formula & symmetry & system & method & remark & isotropic hyperfine coupling constant of ¹⁷⁷Hf [MHz] & ¹⁷⁷Hf anisotropic hyperfine parameter b (A∥ = a + 2b) [MHz] \\
\hline
HfO2 & Pca2_1, no. 29 & pair made of a magnesium atom occupying a hafnium lattice site and a scandium atom occupying a hafnium lattice site (Mg(Hf)–Sc(Hf)), charge 0, spin 1/2, about C1 symmetry, nucleus: Hf with 7 O at 2.03 to 2.26 Å, 4.61 Å from the atom with the most spin & PBEsol on HSE06 geometries & a lower, rearranged state exists; the electron may be partly the host's own; the isotropic part lacks core polarization & 2.80 & 1.70 \\
HfSiO4 & I4_1/amd, no. 141 & pair made of silicon on the hafnium site and a hydrogen interstitial defect (Si(Hf)–H(i)), charge +2, spin 1/2, about C1 symmetry, nucleus: Hf with 8 O at 2.05 to 2.56 Å, 2.15 Å from the atom with the most spin & DD-PBE0 on HSE06 geometries & the isotropic part lacks core polarization & -16.5 & 0.60 \\
cubic Y2O3 & Ia-3 & Ca on Y's site next to Hf on Y's site, charge +1, spin 1/2, on the Y site with 6 O at a mean 2.28 Å and the Y site with 6 O at a mean 2.28 Å, about C1 symmetry, nucleus: Hf with 6 O at 2.06 to 2.21 Å, part of the defect, 5.6 Å from the atom with the most spin & PBEsol on HSE06 geometries & the isotropic part lacks core polarization & -0.28 & 0.01 \\
ordered Hf0.5Zr0.5O2 & Pc, no. 7 & gold atom occupying a hafnium lattice site (Au(Hf)), polar orthorhombic phase, Hf and Zr in alternate (001) planes, charge 0, spin 1/2, about C1 symmetry, nucleus: Hf with 7 O at 2.05 to 2.25 Å, 4.56 Å from the atom with the most spin & DFT-HSE06 & hardly checked against measurements for such a metal; the isotropic part lacks core polarization & -2.15 & 0.40 \\
A-La2O3 & - & pair made of a hafnium atom occupying a lanthanum lattice site and the oxygen self-interstitial (Hf(La)–O(i)), charge 0, spin 1/2, about Cs symmetry, nucleus: Hf with 5 O at 2.00 to 2.11 Å, part of the defect, 3.32 Å from the atom with the most spin & DFT-HSE06 & this charge is never the stable one; the isotropic part lacks core polarization & -8.73 & 1.84 \\
α-Al2O3 & - & pair made of a hafnium atom occupying an aluminum lattice site and a zinc atom occupying an aluminum lattice site (Hf(Al)–Zn(Al)), charge +1, spin 1/2, about C1 symmetry, nucleus: Hf with 6 O at 1.99 to 2.09 Å, part of the defect, 3.98 Å from the atom with the most spin & DFT-HSE06 & HSE06, which gave the structure, may spread the hole too far; the isotropic part lacks core polarization & -3.66 & 0.12 \\
β-Si3N4 & P63/m & Hf on Si's site next to Mg on Si's site, charge -1, spin 1/2, about Cs symmetry, nucleus: Hf with 5 N at 1.98 to 2.64 Å, part of the defect, 1.98 Å from the atom with the most spin & DD-PBE0 on HSE06 geometries & the isotropic part lacks core polarization & -27.0 & 7.62 \\